Calculated properties

[mBEEF] Nb5VMo2 in C2: volume per atom = 16.5 Å³/atom
[DSH] AsSI in C2/m: computed lowest direct band-gap energy E_dir = 2.252 eV
[r2SCAN+D3(BJ)] Ti2SiPTe2 in P-4m2, constrained to the Hf2SiPTe2 lattice: lowest zone-center optical phonon frequency (negative if imaginary) = 63.69 cm⁻¹
[DFT-PBEsol] Sc3As2S in Immm (remark: without LO-TO splitting): highest Γ-point phonon frequency = 291 cm⁻¹
[DFT-r2SCAN] Ti2MnFePt4 in Cmmm: mass density = 13.94 g/cm^3, average nearest-neighbor distance = 2.731 Å, lattice constant a = 5.569 Å, unit-cell parameter b = 7.583 Å, c = 5.568 Å, average distance from Fe to its 12 nearest neighbors = 2.748 Å
[HSE06+D3] H5NCl2 in Imm2, at 4 GPa: lowest zone-center optical phonon frequency (negative if imaginary) = 124.0 cm⁻¹
[r2SCAN+rVV10+SOC] Pb3Sn2SeTe4 in R-3m, biaxially strained by +0.8% in the (11-20) plane: computed electronic band gap = 0.00 eV
[DFT-PBEsol] BaSnF6 in R-3m: bulk modulus K = 55 GPa